First-principles data

| Crystal | Symmetry | System | Method | Remark | Result |
|---|---|---|---|---|---|
| InGaZnO4 (amorphous, low density, 5.53 g/cm³) | - | O atom (bonded to 3 Ga; 2.79 Å from the defect) at an O vacancy holding one H (charge +1; as H on metal; the missing O was bonded to 1 In, 1 Ga and 1 Zn; nearest metals Zn at 1.9 Å, In at 2.1 Å, Ga at 2.7 Å, Zn at 3.4 Å and Zn at 3.4 Å) | HSE06 on r2SCAN geometries | such values missed their lab check; a learned potential made the glass; includes a lasting rearrangement of the glass | ¹⁷O QCC (C_Q) -3.66 MHz |
| alpha-Ga2O3 | R-3c | interstitial Mo, in the growth that favours it most, with chemical potentials relative to the elements of -0.09 eV for Mo | r2SCAN with HSE06 band edges | a lower state may be missing; not checked against measurements | formation energy in the +2 charge state with the Fermi level at the valence band maximum -1.84 eV |
| gas-phase ion-pair formation e⁻ + Rh(acac)3 → Rh(acac)2⁺ + acac⁻ + e⁻ | - | acac: acetylacetonato | r2SCAN-D4//ωB97X-D3(BJ) | not checked against measurements; a ground state's spin is unsure | thermochemical threshold at 0 K 7.62 eV |
| HfO2 | Pca21 | Ti on Hf's site, net spin 1 μB at charge +1 and 0 μB at charge 0 | HISS | the same atoms are lower as another defect | configuration-coordinate difference ΔQ between the q = +1 and q = 0 equilibrium geometries 3.45 amu^½ Å; maximum ionic displacement between the +1 and 0 charge states 0.20 Å |
| NiSi | Pnma | MnP-type structure, axes b < a < c, in tension along [010], other stresses relaxed | DFT (r2SCAN) | - | [100] lateral strain at a longitudinal tensile strain of 12.5% -3.4 %; [100] lateral strain at a longitudinal tensile strain of 15% -3.4 %; [100] lateral strain at a longitudinal tensile strain of 15.8% -3.5 %; [100] lateral strain at a longitudinal tensile strain of 16.6% -3.5 %; [100] lateral strain at a longitudinal tensile strain of 17.5% -3.5 %; [100] lateral strain at a longitudinal tensile strain of 18.1% -3.5 % |
| NH2/NH3-terminated AlN(0001), with NH2 on 3/4 and NH3 on 1/4 of the topmost Al atoms | - | inhibitor layer of butylphosphonic acid (bound by BuPO3H2 → PC4H10O3* + H*), 1.00 nm² cell | optB88-vdW//r2SCAN+rVV10 | r2SCAN+rVV10 missed its lab check on layers' densities and losses; the polar slab has an unscreened field; this layer may not form | differential adsorption reaction energy per molecule, 0 → 1 molecules/nm² (negative = exothermic) -1.66 eV; differential adsorption reaction energy per molecule, 1 → 2 molecules/nm² (negative = exothermic) -1.94 eV; differential adsorption reaction energy per molecule, 2 → 3 molecules/nm² (negative = exothermic) -1.71 eV; differential adsorption reaction energy per molecule, 3 → 4 molecules/nm² (negative = exothermic) -1.78 eV; differential adsorption reaction energy per molecule, 4 → 5 molecules/nm² (negative = exothermic) -0.65 eV |
| clean tungsten (110) surface | - | reaction Hf(NMe2)4 → C8H23HfN4* + H* (by C-H scission; Hf(NMe2)4 = tetrakis(dimethylamido)hafnium) at a full inhibitor layer of diethyl sulfide (bound by Et2S → C2H5S* + C2H5*; 2.7 per nm²), 1.48 nm² cell, gas at 10 Pa | transition-state theory on rev-vdW-DF2//r2SCAN+rVV10 | not checked against measurements; assumes that the H is carried off; the inhibitors move aside, over an unknown barrier; with estimated vibrations | log10 of the net rate per site in s⁻¹ at 150 °C, for this reaction in the absence of competing ones -16.3; log10 of the net rate per site in s⁻¹ at 250 °C, for this reaction in the absence of competing ones -14.5; log10 of the net rate per site in s⁻¹ at 350 °C, for this reaction in the absence of competing ones -13.2 |
| gas-phase silylation Rh(acac)(cod) + Si2H6 → Rh(SiH3)(cod) + SiH3OC(CH3)(CHC(CH3)(O)) | - | acac: acetylacetonate, cod: 1,5-cyclooctadiene | PW6B95-D3(BJ)//ωB97X-D3(BJ) | not checked against measurements; a far lower saddle may exist | H(TS) − ΣH(isolated starting reactants) at 298 K for step 1 of 2 on the singlet path 35.9 kJ mol⁻¹ |
| BaTiO3 perovskite | - | stress-free, space group R3m, pseudocubic axes a ≤ b ≤ c | r2SCAN+rVV10 | not checked against measurements; from finite fields, so perhaps 2-3% low | optical relative permittivity parallel to a 5.37; b-axis optical permittivity 5.37; ε∞ along c 5.34 |
| gas-phase ion-pair formation e⁻ + MgCl(OMe) → MgCl⁻ + OCH3⁺ (rearranged) + e⁻ | - | - | PBE0-D3(BJ)//ωB97X-D3(BJ) | not checked against measurements | thermochemical threshold at 0 K 9.59 eV |
| Ru(dmpd)2 adsorbed on Ru(0001) precovered with 5.0 H per nm² | - | 1.59 nm² cell, dmpd: 2,4-dimethylpentadienyl | rev-vdW-DF2 | the search may have missed a lower arrangement of the layer | total net Bader charge summed over the adsorbate atoms 0.19 e; work function change upon adsorption, ΔΦ -1.52 eV; highest harmonic wavenumber of the adsorbate 3130 cm^-1 |
| stack of two antiparallel SnSe2 monolayers slipping from the AbC AcB to the AbC BaC stacking sequence | - | under a vertical pressure of 2 GPa, sites lettered from the bottom, anions in capitals | r2SCAN+rVV10 | not checked against measurements | in-plane lattice parameter a constrained to the monolayer value 3.816 Å; change in the electrostatic potential jump, upper minus lower vacuum -67.5 mV; 2D ferroelectric polarization (half the magnitude of the out-of-plane dipole change per area on switching) 0.299 pC/m; sliding energy barrier 41.09 meV per unit cell; area-normalized sliding barrier 3.258 meV/Å²; interlayer shear strength 733 MPa |
| reaction Si2H6* + Cl* → SiH3SiH2* + HCl* on Si-terminated NiSi2(111) | - | - | harmonic transition-state theory on rev-vdW-DF2 | this method missed its lab check on barriers | log10(kf/s⁻¹) at 200 °C, per site at unit coverages -1.5; log10(kf/s⁻¹) at 300 °C, per site at unit coverages 0.9; log10(kf/s⁻¹) at 400 °C, per site at unit coverages 2.6; log10 of the backward rate constant in site⁻¹ s⁻¹ at 300 °C and unit coverages 5.4 |
| the product complex of the gas-phase abstraction WO2Cl2 + SiH3 → WO2Cl + SiH3Cl | - | doublet | ωB97X-D3(BJ) | - | entropy with respect to the infinitely separated reactants (298 K, 1 bar) -136.3 J/(mol K); net charge of the first reactant fragment from Hirshfeld population analysis -0.22 e; sum of atomic spin populations over the first reactant 0.97 |
| Ge-Si bond oxidation by H2O2 + HCl in water (SiGe, cluster model GeH2(SiH3)-SiH3) | - | 3 further explicit waters, etchant at 1 mol/L, its parts already together, one-step oxidation | ωB97M-V/SMD//B3LYP-D4 | this method missed its lab check | electronic energy of the reactant complex relative to the isolated reactants -25.2 kJ mol⁻¹; electronic energy of the transition state relative to the separated reactants (Ge-O forms, Si-O forms, Ge-Si breaks, O-O breaks and H transfer) 91.5 kJ/mol; E_elec(PC) rel. to isolated reactants -470.5 kJ mol⁻¹ |
| a-SiO2 with a surface OH coverage of 4.1 per nm² | - | reaction O-H* + HfCp2Me2 → O-Hf(C5H5)2Me* + CH4 (HfCp2Me2 = bis(cyclopentadienyl)dimethylhafnium) at a full inhibitor layer of butylphosphonic acid (bound by BuPO3H2 + OH* → PC4H10O3* + H2O; 3.4 per nm²), less one molecule per cell,, 1.45 nm² cell, gas at 10 Pa | transition-state theory on rev-vdW-DF2//r2SCAN+rVV10 | not checked against measurements; a higher saddle may lie on the way; a spectator ligand has slipped on or left its metal; one patch of a glass that a learned potential made; the slab has a lower form; with estimated vibrations | log10 of the net rate per site in s⁻¹ at 150 °C, for this reaction in the absence of competing ones -5.4; log10 of the net rate per site in s⁻¹ at 250 °C, for this reaction in the absence of competing ones -5.1; log10 of the net rate per site in s⁻¹ at 350 °C, for this reaction in the absence of competing ones -4.8 |